AlN in the flat-layer P6_3/mmc-type hexagonal structure (planarity imposed), with Sr on 8.33% and Ge on 8.33% of cation sites (fully relaxed, single Al<sub>40</sub>Sr<sub>4</sub>Ge<sub>4</sub>N<sub>48</sub> SQS) was studied in HSE06 on r2SCAN+rVV10 geometries (remark: not checked against measurements), where its highest filled level relative to the wurtzite phase's (aligned at the anions) equals 0.43 eV and its lowest empty level relative to the wurtzite phase's (aligned at the anions) equals 0.07 eV. zinc blende GaN co-doped with 4.17% Sr and 4.17% Ge on the cation sites (fully relaxed, single Ga<sub>44</sub>Sr<sub>2</sub>Ge<sub>2</sub>N<sub>48</sub> SQS) was studied in HSE06 on r2SCAN+rVV10 geometries (remark: not checked against measurements), where its highest filled level relative to the wurtzite phase's (aligned at the anions) equals 0.48 eV and its lowest empty level relative to the wurtzite phase's (aligned at the anions) equals -0.19 eV. Within HSE06 on r2SCAN+rVV10 geometries, Sr-doped zinc-blende Zn<sub>0.67</sub>Mg<sub>0.33</sub>O (4.17% of cations replaced) (fully relaxed, single Zn<sub>30</sub>Mg<sub>16</sub>Sr<sub>2</sub>O<sub>48</sub> SQS) (remark: not checked against measurements) is found to have a highest filled level relative to the wurtzite phase's (aligned at the anions) of 0.02 eV and a lowest empty level relative to the wurtzite phase's (aligned at the anions) of -0.10 eV. GaN in the flat-layer P6_3/mmc-type hexagonal structure (planarity imposed), with Zn on 37.5% and Mo on 12.5% of cation sites (fully relaxed, single Ga<sub>24</sub>Zn<sub>18</sub>Mo<sub>6</sub>N<sub>48</sub> SQS) was studied in HSE06 on r2SCAN+rVV10 geometries (remark: not checked against measurements; an electronic state is unsure), where its highest filled level relative to the wurtzite phase's (aligned at the anions) equals -0.06 eV and its lowest empty level relative to the wurtzite phase's (aligned at the anions) equals -0.11 eV. rock salt Al0.67Sc0.33N with C on 4.17% of the anion sites and O on 4.17% of the anion sites (fully relaxed, single Al<sub>32</sub>Sc<sub>16</sub>C<sub>2</sub>N<sub>44</sub>O<sub>2</sub> SQS) was studied in HSE06 on r2SCAN+rVV10 geometries (remark: not checked against measurements), where its highest filled level relative to the wurtzite phase's (aligned at the anions) equals 0.61 eV and its lowest empty level relative to the wurtzite phase's (aligned at the anions) equals -0.69 eV. zinc blende AlN with Mg on 16.7% of the cation sites and Ge on 16.7% of the cation sites (stress-free, one quasi-random Al32Mg8Ge8N48 cell) was studied in HSE06 on r2SCAN+rVV10 geometries (remark: not checked against measurements), where its highest filled level relative to the wurtzite phase's (aligned at the anions) equals -0.38 eV and its lowest empty level relative to the wurtzite phase's (aligned at the anions) equals -0.04 eV. Within HSE06 on r2SCAN+rVV10 geometries, B1-phase AlN with Ga occupying 16.7% and Lu occupying 16.7% of cation sites (fully relaxed, single Al<sub>32</sub>Ga<sub>8</sub>Lu<sub>8</sub>N<sub>48</sub> SQS) (remark: not checked against measurements) is found to have a highest filled level relative to the wurtzite phase's (aligned at the anions) of 0.77 eV and a lowest empty level relative to the wurtzite phase's (aligned at the anions) of 0.31 eV. Within HSE06 on r2SCAN+rVV10 geometries, zinc blende Al<sub>0.75</sub>Sc<sub>0.25</sub>N co-doped with 8.33% Ca and 8.33% Ti on the cation sites (fully relaxed, single Al<sub>28</sub>Sc<sub>12</sub>Ti<sub>4</sub>Ca<sub>4</sub>N<sub>48</sub> SQS) (remark: not checked against measurements) is found to have a highest filled level relative to the wurtzite phase's (aligned at the anions) of -0.12 eV and a lowest empty level relative to the wurtzite phase's (aligned at the anions) of -0.01 eV. zinc blende AlN co-doped with 8.33% Zn and 8.33% Ge on the cation sites (fully relaxed, single Al<sub>40</sub>Zn<sub>4</sub>Ge<sub>4</sub>N<sub>48</sub> SQS) was studied in HSE06 on r2SCAN+rVV10 geometries (remark: not checked against measurements), where its highest filled level relative to the wurtzite phase's (aligned at the anions) equals 0.37 eV and its lowest empty level relative to the wurtzite phase's (aligned at the anions) equals -0.39 eV. GaN in the flat-layer P6_3/mmc-type hexagonal structure (planarity imposed), with Sr on 12.5% and Sn on 12.5% of cation sites (fully relaxed, single Ga<sub>36</sub>Sr<sub>6</sub>Sn<sub>6</sub>N<sub>48</sub> SQS) was studied in HSE06 on r2SCAN+rVV10 geometries (remark: not checked against measurements), where its highest filled level relative to the wurtzite phase's (aligned at the anions) equals -0.20 eV and its lowest empty level relative to the wurtzite phase's (aligned at the anions) equals 0.01 eV. GaN in the flat-layer P6_3/mmc-type hexagonal structure (planarity imposed), with Be on 12.5% and Sn on 12.5% of cation sites (fully relaxed, single Ga<sub>36</sub>Be<sub>6</sub>Sn<sub>6</sub>N<sub>48</sub> SQS) was studied in HSE06 on r2SCAN+rVV10 geometries (remark: not checked against measurements), where its highest filled level relative to the wurtzite phase's (aligned at the anions) equals 0.75 eV and its lowest empty level relative to the wurtzite phase's (aligned at the anions) equals 0.09 eV. Within HSE06 on r2SCAN+rVV10 geometries, GaN:Cr (4.17 cat%), layered hexagonal structure with the layers fixed flat (fully relaxed, single Ga<sub>46</sub>Cr<sub>2</sub>N<sub>48</sub> SQS) (remark: not checked against measurements) is found to have a highest filled level relative to the wurtzite phase's (aligned at the anions) of -0.54 eV and a lowest empty level relative to the wurtzite phase's (aligned at the anions) of -0.02 eV. zinc blende AlN co-doped with 12.5% Mg and 12.5% Zr on the cation sites (fully relaxed, single Al<sub>36</sub>Mg<sub>6</sub>Zr<sub>6</sub>N<sub>48</sub> SQS) was studied in HSE06 on r2SCAN+rVV10 geometries (remark: not checked against measurements), where its highest filled level relative to the wurtzite phase's (aligned at the anions) equals 0.37 eV and its lowest empty level relative to the wurtzite phase's (aligned at the anions) equals -0.85 eV.